First-principles data

MgNi4P2 (R-3m, rhombohedral); HSE; density of states within about 0.2 eV of the Fermi energy: 0.419 states/eV per atom
ZrNbCN (P3m1); LDA; density of states within about 0.4 eV of the Fermi energy: 0.239 states/eV per atom
Mo7Ag (C2/m), neutral Mo vacancy (site 2 of 4), 32-atom cell, Ag-rich; BEEF-vdW (remark: doubtful: it includes the strain energy of another functional's geometry); energy of formation: 2.1 eV
Ca5Ag2Al (Fmmm, orthorhombic), Si_Al, 1 out of 4; HSE; substitutional energy: -0.3 eV
CsCl-type CaPd (Pm-3m, cubic); r²SCAN+D3(BJ)-ATM; density of states within about 0.2 eV of the Fermi energy: 0.352 states/eV per atom
Ru2FeAl (R-3m, rhombohedral); GGA-PBEsol; density of states within about 0.4 eV of the Fermi energy: 0.705 states/eV per atom; largest local spin magnetic moment μ_spin: 2.741 μ_B
PtPd3Au2 (P4/mmm), neutral Pd-on-Au antisite, 24-atom cell, from the pure elements; GGA-PBEsol; energy of formation: 0.1 eV
Ti2Rh (I4/mmm, tetragonal), (110) facet, 10.7 Å thick film; OFR2; work function: 4.1 eV
Sn2Ge5C (Pm), neutral Sn interstitial, 32-atom cell, from the pure elements; GGA-PBEsol; energy of formation: 1.7 eV
VCrFeSi (F-43m, cubic), neutral Si_Cr, 32 atoms/cell; GGA-PBEsol; density of states within about 0.4 eV of the Fermi energy: 0.828 states/eV per atom; largest local spin magnetic moment μ_spin: 0.001 μ_B
ordered HfSe0.5Te1.5 (Pm, monoclinic); LDA (remark: doubtful: it includes the strain energy of another functional's geometry); ΔHf: -0.9 eV/atom
YV6Sn6 (P6/mmm, hexagonal), Ga_Sn (6-fold site), 1 out of 18; GGA-PBEsol; density of states within about 0.4 eV of the Fermi energy: 0.649 states/eV per atom
Sc3Ir2Ni (P4/mmm, tetragonal); GGA-PBEsol; density of states within about 0.2 eV of the Fermi energy: 0.432 states/eV per atom; Hill shear modulus: 70.12 GPa; Hill-averaged Young's modulus: 183.2 GPa; elastic stiffness c11: 250.9 GPa; elastic stiffness c12: 103.3 GPa; elastic stiffness c13: 118.1 GPa
Sr2Pd2Ga (C2/c, monoclinic), (100) facet, 9.8 Å thick film; rMS-RPBEl (remark: doubtful: it includes the strain energy of another functional's geometry); surface energy per unit area: 0.6 J m-2
Fe6AlGe (P-6m2, hexagonal); HISS (remark: doubtful: the cells may be in different spin or electronic states, so their differences needn't come from the stated change); density of states within about 0.4 eV of the Fermi energy: 0.302 states/eV per atom; spin polarization near the Fermi level: -23.96 %; largest local spin magnetic moment μ_spin: 3.048 μ_B
ordered TiIrCoGa0.5Al0.5 (P-4m2, tetragonal), Mg_Ti (site 1 of 2), 1 out of 8; r²SCAN; substitutional energy: 1.5 eV
L12 titanium trialuminide, Pb_Ti, 6.25% Pb doping; HSE; density of states within about 0.4 eV of the Fermi energy: 0.435 states/eV per atom
NaFeP (P4/nmm, tetragonal), (101) facet, 6.5 Å thick film; GGA-PBEsol; density of states within about 0.2 eV of the Fermi energy: 0.605 states/eV per atom; spin polarization near the Fermi level: -54.73 %; largest local spin magnetic moment μ_spin: 1.588 μ_B
As2Se3 (C2/m), Nb substituting for As (3-fold site), 1 in 12; OFR2 (remark: doubtful: it includes the strain energy of another functional's geometry); substitutional energy: -0.6 eV
Ba3WO6 (P21/c), N substituting for O (site 1 of 3), 8.33% N; LAK; total magnetization of the cell: 1 μ_B; largest local spin magnetic moment μ_spin: 0.581 μ_B
Sc3GaO (P6_3/mmc, hexagonal), (10-10) facet, 15.8 Å thick film; HSEsol; calculated electronic band gap: 0.0 eV
RbVCl6 (C2/m, monoclinic), (010) facet, 10.3 Å thick film; r²SCAN; ionization potential: 7.5 eV
FeIrB (Fdd2), neutral C interstitial, 24-atom cell, from the pure elements; GGA-PBEsol; energy of formation: 1.3 eV
HfTiAl2 (P4/mmm), neutral H interstitial, 32-atom cell; r²SCAN; maximum displacement of a host atom from its unrelaxed position: 0.078 Å